Simulation summary

r2SCAN run on Ba2Pd4AlSn in P-3m1, no. 164, 119Sn Mössbauer spectroscopy finished: isomer shift against CaSnO3 or SnO2 (Sn) = 1.65 mm/s, quadrupole splitting (Sn) = -1.29 mm/s, field gradient Vzz (Sn) = 15.5 ×10²¹ V/m², field gradient's asymmetry (Sn) = 0.00
r2SCAN+rVV10 run on Fr2SnAt2Cl2 in I4/mmm, no. 139, 119Sn Mössbauer spectroscopy finished: isomer shift against CaSnO3 or SnO2 (Sn) = 4.10 mm/s, quadrupole splitting (Sn) = 0.87 mm/s, field gradient Vzz (Sn) = -10.5 ×10²¹ V/m², field gradient's asymmetry (Sn) = 0.00
r2SCAN+rVV10 run on Y5SnSe5 in C2/m, no. 12, 119Sn Mössbauer spectroscopy finished: isomer shift against CaSnO3 or SnO2 (Sn) = 1.91 mm/s, quadrupole splitting (Sn) = -0.18 mm/s, field gradient Vzz (Sn) = 1.99 ×10²¹ V/m², field gradient's asymmetry (Sn) = 0.71
r2SCAN run on TiAgSn in P6_3/mmc, no. 194, 119Sn Mössbauer spectroscopy finished: isomer shift against CaSnO3 or SnO2 (Sn) = 1.65 mm/s, quadrupole splitting (Sn) = -0.82 mm/s, field gradient Vzz (Sn) = 9.83 ×10²¹ V/m², field gradient's asymmetry (Sn) = 0.14
r2SCAN run on CaRh3SnSi in P-6m2, 119Sn Mössbauer spectrum finished: isomer shift against CaSnO3 or SnO2 (Sn) = 1.67 mm/s, quadrupole splitting (Sn) = 0.95 mm/s, field gradient Vzz (Sn) = -11.5 ×10²¹ V/m², field gradient's asymmetry (Sn) = 0.00
r2SCAN run on Y2Zn5Sn in Cmcm, no. 63, 119Sn Mössbauer spectroscopy finished: isomer shift against CaSnO3 or SnO2 (Sn) = 1.70 mm/s, quadrupole splitting (Sn) = 0.39 mm/s, field gradient Vzz (Sn) = -4.73 ×10²¹ V/m², field gradient's asymmetry (Sn) = 0.21
r2SCAN run on PtSnSe in Pca2_1, no. 29, 119Sn Mössbauer spectroscopy finished: isomer shift against CaSnO3 or SnO2 (Sn) = 1.92 mm/s, quadrupole splitting (Sn) = -1.71 mm/s, field gradient Vzz (Sn) = 20.6 ×10²¹ V/m², field gradient's asymmetry (Sn) = 0.04
r2SCAN+rVV10 run on C7H16ClN3SSn in P-1, no. 2, 119Sn Mössbauer spectroscopy finished: isomer shift against CaSnO3 or SnO2 (Sn) = 1.36 mm/s, quadrupole splitting (Sn) = 3.17 mm/s, field gradient Vzz (Sn) = -36.2 ×10²¹ V/m², field gradient's asymmetry (Sn) = 0.60
r2SCAN run on Mg4AuSn in R-3m, 119Sn Mössbauer spectrum finished: isomer shift against CaSnO3 or SnO2 (Sn) = 1.89 mm/s, quadrupole splitting (Sn) = -0.94 mm/s, field gradient Vzz (Sn) = 11.3 ×10²¹ V/m², field gradient's asymmetry (Sn) = 0.00
r2SCAN run on TiNiSn in Pnma, no. 62, 119Sn Mössbauer spectroscopy finished: isomer shift against CaSnO3 or SnO2 (Sn) = 1.56 mm/s, quadrupole splitting (Sn) = 0.36 mm/s, field gradient Vzz (Sn) = -3.95 ×10²¹ V/m², field gradient's asymmetry (Sn) = 0.78
r2SCAN run on BaIr4In2Sn4 in I-42m, 119Sn Mössbauer spectrum finished: isomer shift against CaSnO3 or SnO2 (Sn) = 1.81 mm/s, quadrupole splitting (Sn) = 2.30 mm/s, field gradient Vzz (Sn) = -27.7 ×10²¹ V/m², field gradient's asymmetry (Sn) = 0.11
r2SCAN+rVV10 run on LaSnBr5 in P21/m, 119Sn Mössbauer spectrum finished: isomer shift against CaSnO3 or SnO2 (Sn) = 4.12 mm/s, quadrupole splitting (Sn) = 0.47 mm/s, field gradient Vzz (Sn) = -5.43 ×10²¹ V/m², field gradient's asymmetry (Sn) = 0.55
r2SCAN run on SrMgAg4Sn2 in R-3m, no. 166, 119Sn Mössbauer spectroscopy finished: isomer shift against CaSnO3 or SnO2 (Sn) = 1.93 mm/s, quadrupole splitting (Sn) = -0.41 mm/s, field gradient Vzz (Sn) = 4.99 ×10²¹ V/m², field gradient's asymmetry (Sn) = 0.00
r2SCAN run on YAuSn in P6_3mc, no. 186, 119Sn Mössbauer spectroscopy finished: isomer shift against CaSnO3 or SnO2 (Sn) = 1.69 mm/s, quadrupole splitting (Sn) = -0.72 mm/s, field gradient Vzz (Sn) = 8.65 ×10²¹ V/m², field gradient's asymmetry (Sn) = 0.00
r2SCAN run on Cu2SnO3 in Imm2, no. 44, 119Sn Mössbauer spectroscopy finished: isomer shift against CaSnO3 or SnO2 (Sn) = 0.94 mm/s, quadrupole splitting (Sn) = -0.67 mm/s, field gradient Vzz (Sn) = 8.07 ×10²¹ V/m², field gradient's asymmetry (Sn) = 0.02
r2SCAN run on CaPd4AlSn2 in R-3m, no. 166, 119Sn Mössbauer spectroscopy finished: isomer shift against CaSnO3 or SnO2 (Sn) = 1.66 mm/s, quadrupole splitting (Sn) = -0.72 mm/s, field gradient Vzz (Sn) = 8.66 ×10²¹ V/m², field gradient's asymmetry (Sn) = 0.00